First-principles data

At the DFT-r2SCAN level, CoPdB2 [P2_1/c] shows a density of states within about 0.4 eV of the Fermi level of 0.443 states/eV per atom.

At the optPBE-vdW level, Mo3ZrS7Te [Pm] (with the lattice vectors of Mo3VS7Te) shows a density of states within about 0.4 eV of the Fermi level of 0.413 states/eV per atom.